Computed values

YZnNS (space group R3̄m)
functional: PET-OMat-S+D3(BJ) (machine-learned potential)
frequency of the lowest Γ-point optical mode (negative values denote imaginary frequencies): 54.54 cm-1

Ca₂CuO₄ (space group I4/mmm), same cell size and shape as Sr₂CuO₄
functional: r2SCAN
frequency of the lowest Γ-point optical mode (negative values denote imaginary frequencies): 77.61 cm-1

Fe₂Co (space group P3̄m1), under biaxial strain of -3% in the (0001) plane
functional: PBEsol
frequency of the lowest Γ-point optical mode (negative values denote imaginary frequencies): 225.6 cm-1

NbZrCN (space group Pmm2)
functional: PET-OMat-S (machine-learned potential)
frequency of the lowest Γ-point optical mode (negative values denote imaginary frequencies): 148.2 cm-1

Ga₂GeTe (space group I4̄2d), under biaxial strain of +2% in the (001) plane
functional: PBEsol
frequency of the lowest Γ-point optical mode (negative values denote imaginary frequencies): 55.18 cm-1

Sr₂Ru₄Si₂AsP (space group Amm2)
functional: HSE06
frequency of the lowest Γ-point optical mode (negative values denote imaginary frequencies): 117.6 cm-1

CsRbPdH2 (space group R3m)
functional: PBEsol
frequency of the lowest Γ-point optical mode (negative values denote imaginary frequencies): 47.81 cm-1

EuCuGe₃ (space group I4mm)
functional: HSE06
frequency of the lowest Γ-point optical mode (negative values denote imaginary frequencies): 82.02 cm-1

CaNbNO₂ (space group P4mm)
functional: LDA
frequency of the lowest Γ-point optical mode (negative values denote imaginary frequencies): 130.2 cm-1

H2SO4 (space group C2/c), at 3 GPa
functional: HSE06+D3(BJ)
frequency of the lowest Γ-point optical mode (negative values denote imaginary frequencies): 56.68 cm-1

Li₂HgBr₄ (space group I4̄2m), P = 0.5 GPa
functional: PBEsol+D3(BJ)
frequency of the lowest Γ-point optical mode (negative values denote imaginary frequencies): 41.36 cm-1
average ε_∞: 4.043
polarization-averaged long-wavelength refractive index: 2.011
double refraction (n_e − n_o): -0.059

ordered Sn₀.₆Si₀.₄ (space group Imm2), [010] axis strained uniaxially by +1%
functional: r2SCAN
frequency of the lowest Γ-point optical mode (negative values denote imaginary frequencies): 39.86 cm-1